Computed values

Formula, Case, Method, Remark, Average bond length of 3-fold coordinated Cl at the surface with the higher vacuum level [angstrom], Average Bader charge of Cl bonded to 3 cations at the surface with the higher vacuum level [e], Average bond length of 4-fold coordinated O at the surface with the higher vacuum level [angstrom], Average Bader charge of O bonded to 4 cations at the surface with the higher vacuum level [e], ⟨d(OH–cation)⟩ for OH shared by 3 cations (higher-vacuum-level surface) [angstrom], ⟨q_Bader⟩ for OH coordinated by 3 cations on the higher-E_vac surface [e]
"free-standing (0001) film of hexagonal La2O3, space group P-3m1, 4 cation layers thick", "indexed on a 3.9 × 3.9 × 6.1 Å cell, 2×2 cell, with 3 HCl taken up on each face per 53 Å² cell", r2SCAN+rVV10, "not checked against measurements; the film left that phase as it relaxed, and what it became depends on the search; the phase may yet survive in DFT; sensitive to the arrangement of H", 2.96, -0.75, 2.46, -1.35, 2.57, -0.75